[r2SCAN molecular dynamics] initially bare Cu(110), then modified (added N: 16.7 per nm²), recoil ejection of N from the surface, kick along the outward normal to the N atom, which has 4 N-Cu bonds to the surface and lies 0.05 Å below the highest atom, 0.72 nm² cell at 0 K, one trajectory after a recoil of 6.146 eV: restoring force on N at 6.02 fs = 2.90 eV/Å, restoring force on N at 12.94 fs = 3.43 eV/Å, restoring force on N at 20.2 fs = 2.98 eV/Å, restoring force on N at 32.44 fs = 1.23 eV/Å, restoring force on N at 48.85 fs = 0.60 eV/Å, restoring force on N at 71.31 fs = 0.30 eV/Å